rev-vdW-DF2 predicts that Cu(CF3C(O)CC(CF3)O) adsorbed on Al/Cu-terminated θ-CuAl2(101) has a nearest surface Al distance from adsorbate Cu of 2.42 Å, a nearest-neighbour distance from adsorbate Cu to surface Cu of 2.50 Å, a nearest surface Al distance from adsorbate O of 1.83 Å, a nearest surface Cu distance from adsorbate C of 2.10 Å, a nearest surface Al distance from adsorbate C of 2.20 Å and a longest O–C bond in the adsorbed species of 1.36 Å.